Within B3LYP-D4/C-PCM, transition state 1 of aqueous acid hydrolysis by H3O⁺ cleaving the Si-O bond of Si(OSiH3)F2-OSiH3, modelling SiO2 (2 further explicit waters, etchant at 1 mol/L, associative path; at this point: Si-O forms) is found to have a silicon–oxygen separation along the bond to the leaving group of 1.640 Å, an abs(ν_imag) of 150 cm⁻¹, a forming Si–O bond distance of 2.314 Å and an angle between the forming bond and the leaving-group bond of 83 deg. gaseous GaMe2(hfac) (name: (hexafluoroacetylacetonato)dimethylgallium) was studied in G0W0@ωB97X-D3(BJ)//ωB97X-D3(BJ) (remark: not checked against measurements), where its binding energy of occupied level 26, counted from the highest, with levels of like energy grouped equals 26.0 eV, its binding energy of occupied level 27, counted from the highest, with levels of like energy grouped equals 26.2 eV, its binding energy of occupied level 28, counted from the highest, with levels of like energy grouped equals 33.2 eV and its binding energy of occupied level 29, counted from the highest, with levels of like energy grouped equals 38.5 eV. A C atom (in C10H24N3W; bonded to 3 H and C; 4.8 Å above the adsorbate-free surface's top heavy atom; one of 3 alike) of the adsorbed product of the step O-H* + W(NtBu)2(NMe2)2 → O-W(NtBu)2(NMe2)* + HNMe2 on OH-terminated m-HfO2(-111) (terminal OH: 2.3 nm⁻², bridging OH: 2.3 nm⁻²) (adsorbed at a surface density of 0.76 × 10¹⁴ per cm²) was studied in r2SCAN ΔSCF on r2SCAN+rVV10 geometries (remark: its lab check passed, but had no case like this; the product may have lower forms), where its binding energy Eb of the carbon 1s level with respect to the vacuum level of the surface without adsorbates (calibrated to one measured line) equals 290.00 eV. Hf on Al's site next to a vacancy of N in wurtzite AlN in P63mc (charge 0, spin 1, about Cs symmetry, nucleus: Al with 4 N at 1.87 to 1.90 Å, 5.31 Å from the atom with the most spin, mean of 2 alike) was studied in HSE (remark: the isotropic part lacks core polarization), where its smallest-magnitude principal value of the ²⁷Al hyperfine tensor equals 9.68 MHz, its aluminum-27 A-tensor principal value ranked second by magnitude equals 9.78 MHz and its ²⁷Al principal hyperfine constant Aii (largest in magnitude) equals 12.4 MHz.